First-principles data

compound; space group; case; functional; remark; result
orthorhombic lanthanum dititanate; #36; p-type carriers; HSE06 + spin-orbit coupling; -; "thermoelectric power (TEP) at 600 K with doping of 1e+18 per cubic centimetre 771 μV K⁻¹; thermoelectric power (TEP) at 600 K with doping of 1e+19 per cubic centimetre 572 μV K⁻¹; thermoelectric power (TEP) at 600 K with doping of 1e+20 per cubic centimetre 374 μV K⁻¹; thermoelectric power (TEP) at 600 K with doping of 1e+21 per cubic centimetre 182 μV K⁻¹"
Zn2MoO4(TeO3); P21; electrons; r2SCAN + spin-orbit coupling; -; "thermoelectric power (TEP) at 600 K with doping of 1e+18 per cubic centimetre -742 μV K⁻¹; thermoelectric power (TEP) at 600 K with doping of 1e+19 per cubic centimetre -543 μV K⁻¹; thermoelectric power (TEP) at 600 K with doping of 1e+20 per cubic centimetre -348 μV K⁻¹; thermoelectric power (TEP) at 600 K with doping of 1e+21 per cubic centimetre -167 μV K⁻¹"
TiHf3O8; #121; p-type carriers; r2SCAN + spin-orbit coupling; -; "thermoelectric power (TEP) at 600 K with doping of 1e+18 per cubic centimetre 800 μV K⁻¹; thermoelectric power (TEP) at 600 K with doping of 1e+19 per cubic centimetre 602 μV K⁻¹; thermoelectric power (TEP) at 600 K with doping of 1e+20 per cubic centimetre 405 μV K⁻¹; thermoelectric power (TEP) at 600 K with doping of 1e+21 per cubic centimetre 222 μV K⁻¹"
SrP; #189; conduction electrons; r2SCAN + spin-orbit coupling; The undoped crystal's own electrons and holes change the coefficient by 10 μV/K or more up to 10¹⁸ per cm³ at 900 K, and the second set's often at heavier doping and lower temperature too. Those values hang on the gap, and on giving electrons and holes the same relaxation time. r2SCAN usually makes a gap too narrow. HSE06 gives these bands a gap of 1.12 eV; "thermoelectric power (TEP) at 600 K with doping of 1e+18 per cubic centimetre -525 μV K⁻¹; thermoelectric power (TEP) at 600 K with doping of 1e+19 per cubic centimetre -332 μV K⁻¹; thermoelectric power (TEP) at 600 K with doping of 1e+20 per cubic centimetre -164 μV K⁻¹; thermoelectric power (TEP) at 600 K with doping of 1e+21 per cubic centimetre -90 μV K⁻¹"
Sn4CaTe5; #139; p-type carriers; HSE06 + spin-orbit coupling; -; "thermoelectric power (TEP) at 600 K with doping of 1e+18 per cubic centimetre 294 μV K⁻¹; thermoelectric power (TEP) at 600 K with doping of 1e+19 per cubic centimetre 238 μV K⁻¹; thermoelectric power (TEP) at 600 K with doping of 1e+20 per cubic centimetre 131 μV K⁻¹; thermoelectric power (TEP) at 600 K with doping of 1e+21 per cubic centimetre 45 μV K⁻¹"
MgB2C2; Cmce; electrons; HSE06 + spin-orbit coupling; -; "thermoelectric power (TEP) at 600 K with doping of 1e+18 per cubic centimetre -660 μV K⁻¹; thermoelectric power (TEP) at 600 K with doping of 1e+19 per cubic centimetre -462 μV K⁻¹; thermoelectric power (TEP) at 600 K with doping of 1e+20 per cubic centimetre -273 μV K⁻¹; thermoelectric power (TEP) at 600 K with doping of 1e+21 per cubic centimetre -124 μV K⁻¹"
Ge7Si25; #1; p-type carriers; r2SCAN + spin-orbit coupling; The undoped crystal's own electrons and holes change the coefficient by 10 μV/K or more up to 10¹⁸ per cm³ at 600 K and up to 10¹⁹ at 900 K, and the second set's often at heavier doping and lower temperature too. Those values hang on the gap, and on giving electrons and holes the same relaxation time. r2SCAN usually makes a gap too narrow. HSE06 gives these bands a gap of 1.03 eV; "thermoelectric power (TEP) at 600 K with doping of 1e+18 per cubic centimetre 551 μV K⁻¹; thermoelectric power (TEP) at 600 K with doping of 1e+19 per cubic centimetre 367 μV K⁻¹; thermoelectric power (TEP) at 600 K with doping of 1e+20 per cubic centimetre 190 μV K⁻¹; thermoelectric power (TEP) at 600 K with doping of 1e+21 per cubic centimetre 63 μV K⁻¹"
BaSnB2O6; #148; conduction electrons; r2SCAN + spin-orbit coupling; -; "thermoelectric power (TEP) at 600 K with doping of 1e+18 per cubic centimetre -550 μV K⁻¹; thermoelectric power (TEP) at 600 K with doping of 1e+19 per cubic centimetre -353 μV K⁻¹; thermoelectric power (TEP) at 600 K with doping of 1e+20 per cubic centimetre -173 μV K⁻¹; thermoelectric power (TEP) at 600 K with doping of 1e+21 per cubic centimetre -58 μV K⁻¹"
cadmium tetrahydroborate; #102; p-type carriers; r2SCAN + spin-orbit coupling; -; "thermoelectric power (TEP) at 600 K with doping of 1e+18 per cubic centimetre 793 μV K⁻¹; thermoelectric power (TEP) at 600 K with doping of 1e+19 per cubic centimetre 595 μV K⁻¹; thermoelectric power (TEP) at 600 K with doping of 1e+20 per cubic centimetre 398 μV K⁻¹; thermoelectric power (TEP) at 600 K with doping of 1e+21 per cubic centimetre 214 μV K⁻¹"
SrH4P2O6; P-1; electrons; HSE06 + spin-orbit coupling; -; "thermoelectric power (TEP) at 600 K with doping of 1e+18 per cubic centimetre -767 μV K⁻¹; thermoelectric power (TEP) at 600 K with doping of 1e+19 per cubic centimetre -569 μV K⁻¹; thermoelectric power (TEP) at 600 K with doping of 1e+20 per cubic centimetre -371 μV K⁻¹; thermoelectric power (TEP) at 600 K with doping of 1e+21 per cubic centimetre -179 μV K⁻¹"
CoAsS; P213; holes; r2SCAN + spin-orbit coupling; The undoped crystal's own electrons and holes change the coefficient by 10 μV/K or more up to 10¹⁸ per cm³ at 900 K, and the second set's often at heavier doping and lower temperature too. Those values hang on the gap, and on giving electrons and holes the same relaxation time. r2SCAN usually makes a gap too narrow. HSE06 gives these bands a gap of 1.72 eV; "thermoelectric power (TEP) at 600 K with doping of 1e+18 per cubic centimetre 711 μV K⁻¹; thermoelectric power (TEP) at 600 K with doping of 1e+19 per cubic centimetre 513 μV K⁻¹; thermoelectric power (TEP) at 600 K with doping of 1e+20 per cubic centimetre 318 μV K⁻¹; thermoelectric power (TEP) at 600 K with doping of 1e+21 per cubic centimetre 141 μV K⁻¹"
Ca2PO3N; #62; conduction electrons; r2SCAN + spin-orbit coupling; -; "thermoelectric power (TEP) at 600 K with doping of 1e+18 per cubic centimetre -541 μV K⁻¹; thermoelectric power (TEP) at 600 K with doping of 1e+19 per cubic centimetre -346 μV K⁻¹; thermoelectric power (TEP) at 600 K with doping of 1e+20 per cubic centimetre -177 μV K⁻¹; thermoelectric power (TEP) at 600 K with doping of 1e+21 per cubic centimetre -102 μV K⁻¹"
PbAgHo; #186; p-type carriers; r2SCAN + spin-orbit coupling; The undoped crystal's own electrons and holes change the coefficient by 10 μV/K or more up to 10²⁰ per cm³ at 300 K, up to 10²¹ at 600 K and up to 10²¹ at 900 K, and the second set's often at heavier doping and lower temperature too. Those values, of which some even have their sign reversed, hang on the overlap, and on giving electrons and holes the same relaxation time. r2SCAN can close a real gap; "thermoelectric power (TEP) at 600 K with doping of 1e+18 per cubic centimetre -28 μV K⁻¹; thermoelectric power (TEP) at 600 K with doping of 1e+19 per cubic centimetre -27 μV K⁻¹; thermoelectric power (TEP) at 600 K with doping of 1e+20 per cubic centimetre -27 μV K⁻¹; thermoelectric power (TEP) at 600 K with doping of 1e+21 per cubic centimetre 16 μV K⁻¹"
BeK4P2; #166; conduction electrons; HSE06 + spin-orbit coupling; -; "thermoelectric power (TEP) at 600 K with doping of 1e+18 per cubic centimetre -436 μV K⁻¹; thermoelectric power (TEP) at 600 K with doping of 1e+19 per cubic centimetre -244 μV K⁻¹; thermoelectric power (TEP) at 600 K with doping of 1e+20 per cubic centimetre -87 μV K⁻¹"
monoclinic Mo2BaTeO9; -; conduction electrons; r2SCAN + spin-orbit coupling; The electrons are so heavy that they may hop rather than move in bands, which the calculation assumes; "thermoelectric power (TEP) at 600 K with doping of 1e+18 per cubic centimetre -812 μV K⁻¹; thermoelectric power (TEP) at 600 K with doping of 1e+19 per cubic centimetre -613 μV K⁻¹; thermoelectric power (TEP) at 600 K with doping of 1e+20 per cubic centimetre -414 μV K⁻¹; thermoelectric power (TEP) at 600 K with doping of 1e+21 per cubic centimetre -212 μV K⁻¹"
AsS2; #2; p-type carriers; HSE06 + spin-orbit coupling; -; "thermoelectric power (TEP) at 600 K with doping of 1e+18 per cubic centimetre 706 μV K⁻¹; thermoelectric power (TEP) at 600 K with doping of 1e+19 per cubic centimetre 508 μV K⁻¹; thermoelectric power (TEP) at 600 K with doping of 1e+20 per cubic centimetre 311 μV K⁻¹; thermoelectric power (TEP) at 600 K with doping of 1e+21 per cubic centimetre 128 μV K⁻¹"
HgCu2SiS4; #121; conduction electrons; HSE06 + spin-orbit coupling; -; "thermoelectric power (TEP) at 600 K with doping of 1e+18 per cubic centimetre -396 μV K⁻¹; thermoelectric power (TEP) at 600 K with doping of 1e+19 per cubic centimetre -208 μV K⁻¹; thermoelectric power (TEP) at 600 K with doping of 1e+20 per cubic centimetre -82 μV K⁻¹"
AlCa2SbO6; #14; p-type carriers; r2SCAN + spin-orbit coupling; -; "thermoelectric power (TEP) at 600 K with doping of 1e+18 per cubic centimetre 790 μV K⁻¹; thermoelectric power (TEP) at 600 K with doping of 1e+19 per cubic centimetre 592 μV K⁻¹; thermoelectric power (TEP) at 600 K with doping of 1e+20 per cubic centimetre 394 μV K⁻¹; thermoelectric power (TEP) at 600 K with doping of 1e+21 per cubic centimetre 207 μV K⁻¹"
Y3Si6N11; #100; p-type carriers; r2SCAN + spin-orbit coupling; -; "thermoelectric power (TEP) at 600 K with doping of 1e+18 per cubic centimetre 660 μV K⁻¹; thermoelectric power (TEP) at 600 K with doping of 1e+19 per cubic centimetre 462 μV K⁻¹; thermoelectric power (TEP) at 600 K with doping of 1e+20 per cubic centimetre 266 μV K⁻¹; thermoelectric power (TEP) at 600 K with doping of 1e+21 per cubic centimetre 86 μV K⁻¹"
ScAgTe2; #164; p-type carriers; HSE06 + spin-orbit coupling; -; "thermoelectric power (TEP) at 600 K with doping of 1e+18 per cubic centimetre 367 μV K⁻¹; thermoelectric power (TEP) at 600 K with doping of 1e+19 per cubic centimetre 205 μV K⁻¹; thermoelectric power (TEP) at 600 K with doping of 1e+20 per cubic centimetre 81 μV K⁻¹"
germanium; -; p-type carriers; r2SCAN + spin-orbit coupling; The undoped crystal's own electrons and holes change the coefficient by 10 μV/K or more up to 10¹⁹ per cm³ at 600 K and up to 10¹⁹ at 900 K, and the second set's often at heavier doping and lower temperature too. Those values, of which some even have their sign reversed, hang on the gap, and on giving electrons and holes the same relaxation time. r2SCAN usually makes a gap too narrow. HSE06 gives these bands a gap of 0.69 eV; "thermoelectric power (TEP) at 600 K with doping of 1e+18 per cubic centimetre 3 μV K⁻¹; thermoelectric power (TEP) at 600 K with doping of 1e+19 per cubic centimetre 290 μV K⁻¹; thermoelectric power (TEP) at 600 K with doping of 1e+20 per cubic centimetre 151 μV K⁻¹; thermoelectric power (TEP) at 600 K with doping of 1e+21 per cubic centimetre 53 μV K⁻¹"
PdSe2; C2/c; electrons; HSE06 + spin-orbit coupling; -; "thermoelectric power (TEP) at 600 K with doping of 1e+18 per cubic centimetre -568 μV K⁻¹; thermoelectric power (TEP) at 600 K with doping of 1e+19 per cubic centimetre -405 μV K⁻¹; thermoelectric power (TEP) at 600 K with doping of 1e+20 per cubic centimetre -214 μV K⁻¹; thermoelectric power (TEP) at 600 K with doping of 1e+21 per cubic centimetre -70 μV K⁻¹"
PtP2S6; #5; p-type carriers; r2SCAN + spin-orbit coupling; The undoped crystal's own electrons and holes change the coefficient by 10 μV/K or more up to 10¹⁸ per cm³ at 900 K, and the second set's often at heavier doping and lower temperature too. Those values hang on the gap, and on giving electrons and holes the same relaxation time. r2SCAN usually makes a gap too narrow. HSE06 gives these bands a gap of 1.85 eV; "thermoelectric power (TEP) at 600 K with doping of 1e+18 per cubic centimetre 709 μV K⁻¹; thermoelectric power (TEP) at 600 K with doping of 1e+19 per cubic centimetre 511 μV K⁻¹; thermoelectric power (TEP) at 600 K with doping of 1e+20 per cubic centimetre 319 μV K⁻¹; thermoelectric power (TEP) at 600 K with doping of 1e+21 per cubic centimetre 156 μV K⁻¹"
Y4Si2O7S3; #141; conduction electrons; hybrid DFT (HSE06); -; "thermoelectric power (TEP) at 600 K with doping of 1e+18 per cubic centimetre -612 μV K⁻¹; thermoelectric power (TEP) at 600 K with doping of 1e+19 per cubic centimetre -414 μV K⁻¹; thermoelectric power (TEP) at 600 K with doping of 1e+20 per cubic centimetre -218 μV K⁻¹; thermoelectric power (TEP) at 600 K with doping of 1e+21 per cubic centimetre -26 μV K⁻¹"
alpha-quartz BeF2; P3121; electrons; HSE06 + spin-orbit coupling; -; "thermoelectric power (TEP) at 600 K with doping of 1e+18 per cubic centimetre -527 μV K⁻¹; thermoelectric power (TEP) at 600 K with doping of 1e+19 per cubic centimetre -331 μV K⁻¹; thermoelectric power (TEP) at 600 K with doping of 1e+20 per cubic centimetre -149 μV K⁻¹"
cubic rubidium hexabromotellurate(IV); -; conduction electrons; HSE06 + spin-orbit coupling; -; "thermoelectric power (TEP) at 600 K with doping of 1e+18 per cubic centimetre -587 μV K⁻¹; thermoelectric power (TEP) at 600 K with doping of 1e+19 per cubic centimetre -390 μV K⁻¹; thermoelectric power (TEP) at 600 K with doping of 1e+20 per cubic centimetre -201 μV K⁻¹; thermoelectric power (TEP) at 600 K with doping of 1e+21 per cubic centimetre -58 μV K⁻¹"
TiPtSi; Pnma; electrons; r2SCAN + spin-orbit coupling; The undoped crystal's own electrons and holes change the coefficient by 10 μV/K or more up to 10²⁰ per cm³ at 300 K, up to 10²¹ at 600 K and up to 10²¹ at 900 K, and the second set's often at heavier doping and lower temperature too. Those values, of which some even have their sign reversed, hang on the overlap, and on giving electrons and holes the same relaxation time. HSE06 gives these bands no gap; "thermoelectric power (TEP) at 600 K with doping of 1e+18 per cubic centimetre 13 μV K⁻¹; thermoelectric power (TEP) at 600 K with doping of 1e+19 per cubic centimetre 13 μV K⁻¹; thermoelectric power (TEP) at 600 K with doping of 1e+20 per cubic centimetre 5 μV K⁻¹; thermoelectric power (TEP) at 600 K with doping of 1e+21 per cubic centimetre -49 μV K⁻¹"
Li2B2Se5; #15; conduction electrons; r2SCAN + spin-orbit coupling; -; "thermoelectric power (TEP) at 600 K with doping of 1e+18 per cubic centimetre -580 μV K⁻¹; thermoelectric power (TEP) at 600 K with doping of 1e+19 per cubic centimetre -382 μV K⁻¹; thermoelectric power (TEP) at 600 K with doping of 1e+20 per cubic centimetre -194 μV K⁻¹; thermoelectric power (TEP) at 600 K with doping of 1e+21 per cubic centimetre -57 μV K⁻¹"
TaGaCaO5; #15; p-type carriers; HSE06 + spin-orbit coupling; -; "thermoelectric power (TEP) at 600 K with doping of 1e+18 per cubic centimetre 773 μV K⁻¹; thermoelectric power (TEP) at 600 K with doping of 1e+19 per cubic centimetre 575 μV K⁻¹; thermoelectric power (TEP) at 600 K with doping of 1e+20 per cubic centimetre 377 μV K⁻¹; thermoelectric power (TEP) at 600 K with doping of 1e+21 per cubic centimetre 184 μV K⁻¹"
silver tantalate; #167; p-type carriers; r2SCAN + spin-orbit coupling; -; "thermoelectric power (TEP) at 600 K with doping of 1e+18 per cubic centimetre 842 μV K⁻¹; thermoelectric power (TEP) at 600 K with doping of 1e+19 per cubic centimetre 644 μV K⁻¹; thermoelectric power (TEP) at 600 K with doping of 1e+20 per cubic centimetre 446 μV K⁻¹; thermoelectric power (TEP) at 600 K with doping of 1e+21 per cubic centimetre 249 μV K⁻¹"
SnCdTl2Te4; #121; conduction electrons; r2SCAN + spin-orbit coupling; The undoped crystal's own electrons and holes change the coefficient by 10 μV/K or more up to 10¹⁸ per cm³ at 600 K and up to 10¹⁹ at 900 K, and the second set's often at heavier doping and lower temperature too. Those values hang on the gap, and on giving electrons and holes the same relaxation time. r2SCAN usually makes a gap too narrow. HSE06 gives these bands a gap of 0.68 eV; "thermoelectric power (TEP) at 600 K with doping of 1e+18 per cubic centimetre -479 μV K⁻¹; thermoelectric power (TEP) at 600 K with doping of 1e+19 per cubic centimetre -355 μV K⁻¹; thermoelectric power (TEP) at 600 K with doping of 1e+20 per cubic centimetre -183 μV K⁻¹; thermoelectric power (TEP) at 600 K with doping of 1e+21 per cubic centimetre -64 μV K⁻¹"
layered perovskite MgK2F4; -; p-type carriers; r2SCAN + spin-orbit coupling; The holes are so heavy that they may hop rather than move in bands, which the calculation assumes; "thermoelectric power (TEP) at 600 K with doping of 1e+18 per cubic centimetre 888 μV K⁻¹; thermoelectric power (TEP) at 600 K with doping of 1e+19 per cubic centimetre 690 μV K⁻¹; thermoelectric power (TEP) at 600 K with doping of 1e+20 per cubic centimetre 492 μV K⁻¹; thermoelectric power (TEP) at 600 K with doping of 1e+21 per cubic centimetre 299 μV K⁻¹"